Calculated properties

- Zr4Ta2NbVGe4 in C2/m: MS-PBEl (remark: doubtful: it includes the strain energy of another functional's geometry) heat of formation -0.7 eV/atom
- HfTi2Zn3 in P4/mmm: HSE06 (remark: doubtful: it includes the strain energy of another functional's geometry) heat of formation -0.2 eV/atom
- Al2O6SrTi in C2/c: AM05 (remark: doubtful: it includes the strain energy of another functional's geometry) heat of formation -3.0 eV/atom
- AlC2Mn4Sn in P-6m2: SevenNet-0 (machine-learned potential) (remark: not the ground state) heat of formation -0.1 eV/atom